Calculated properties

Formula, Space group, Theory, Electron density of states mass [m_e], Effective density of conduction states at 300 K [per cm³], Distance to the next conduction band [eV], Hole mass [m_e], Hole density of states mass [m_e], Effective density of valence states at 300 K [per cm³]
Ba2LaGaS5, Cmc21, r²SCAN+rVV10, 0.47, 8.2e+18, 0.33, 1.1, 1.8, 6.2e+19